one-shot HSE06 on r2SCAN+rVV10 orbitals and geometries gives a slab model of the orthorhombic Pca21 Hf$_{0.5}$Zr$_{0.5}$O$_{2}$ (110) surface (free-standing, 3 cation layers) (polar axis along c, alternating Hf and Zr planes, clean surfaces) (remark: this method missed its lab check; it may have no barrier to the lower form; only metastable; the k-mesh can miss a band edge) an IP (bulk VBM, higher-vacuum-level side) of 6.65 eV and a bulk-referenced IP of the surface with the lower vacuum energy of 6.62 eV. one-shot HSE06 on r2SCAN+rVV10 orbitals and geometries gives a slab model of the orthorhombic Pca21 ZrO$_{2}$ (001) surface (free-standing, 2 cation layers) (polar c axis, 2 O replaced by 2 F apiece on each surface per 27 Å² cell, faces labeled by the as-cut polarization) (remark: not checked against measurements; the film left that phase as it relaxed, and what it became depends on the search; the k-mesh can miss a band edge) an IP of the P+ surface of 8.74 eV, a VBM depth below the vacuum level of the negative polar face of 8.75 eV, a depth of the conduction band minimum below the vacuum level of the positive polar face of 2.72 eV, an electron affinity of the negative polar surface of 2.72 eV and a calculated bandgap energy (counting any surface states) of 6.02 eV. r2SCAN+rVV10 gives a free-standing (110)-oriented anatase TiO$_{2}$ film (I41/amd, 13 cation layers thick) (clean surface) (remark: the same calculation in HSE06 missed its lab check; the k-mesh can miss a band edge) an ionization energy from the bulk VBM averaged over both surfaces of 7.31 eV. one-shot HSE06 on r2SCAN+rVV10 orbitals and geometries predicts that a free-standing (111) film of 5 cation layers cut from polar orthorhombic (Pca21) HfO2 (polar axis c, with 2 × (F⁻ added on the positive face and O replaced by F on the negative face) per 45 Å² cell) (remark: not checked against measurements; the k-mesh can miss a band edge) has an IP of the P+ surface of 7.26 eV, a VBM depth below the vacuum level of the negative polar face of 7.21 eV, a depth of the conduction band minimum below the vacuum level of the positive polar face of 1.42 eV, an electron affinity of the negative polar surface of 1.37 eV and a calculated bandgap energy (counting any surface states) of 5.84 eV. r2SCAN+rVV10 gives a free-standing θ-Al$_{2}$O$_{3}$(010) slab (C2/m) with 12 cation layers (hkl relative to a 11.8 Å × 2.9 Å × 5.6 Å cell, unpassivated) (remark: not checked against measurements; the k-mesh can miss a band edge) an ionisation potential referenced to the higher of the two faces' vacuum levels of 6.77 eV, an ionisation energy on the lower-vacuum-level side of 6.63 eV, an EA (higher-vacuum-level surface) of 3.27 eV, an EA (lower-vacuum-level face) of 3.13 eV and a calculated bandgap energy (counting any surface states) of 3.50 eV. r2SCAN+rVV10 predicts that an unsupported ($\bar{1}$11) nanosheet comprising 6 cationic layers of m-ZrO$_{2}$ (P21/c) (2 Zr replaced by La in the middle of the film, with 1 O vacancy, per 44 Å² cell, no adsorbates) (remark: not checked against measurements; the k-mesh can miss a band edge) has an ionisation potential referenced to the higher of the two faces' vacuum levels of 6.87 eV, an ionisation energy on the lower-vacuum-level side of 6.54 eV, an EA (higher-vacuum-level surface) of 3.56 eV, an EA (lower-vacuum-level face) of 3.23 eV and a calculated bandgap energy (counting any surface states) of 3.31 eV. r2SCAN+rVV10 predicts that a free-standing (001) film of 3 cation layers cut from β (C2/m) Ga2O3 (indexed on a 12.2 × 3.0 × 5.8 Å cell, bare) (remark: not checked against measurements; it may have no barrier to the lower form; only metastable; the k-mesh can miss a band edge) has an ionisation potential referenced to the higher of the two faces' vacuum levels of 7.10 eV, an ionisation energy on the lower-vacuum-level side of 7.00 eV, an EA (higher-vacuum-level surface) of 5.74 eV, an EA (lower-vacuum-level face) of 5.64 eV and a calculated bandgap energy (counting any surface states) of 1.36 eV. HSE06 on r2SCAN+rVV10 geometries predicts that a free-standing (0001) film of 2 cation layers cut from hexagonal (P-3m1) La2O3 (hkl relative to a 3.9 Å × 3.9 Å × 6.1 Å cell, unpassivated) (remark: this method missed its lab check; the k-mesh can miss a band edge) has an ionization energy from the bulk VBM averaged over both surfaces of 6.70 eV.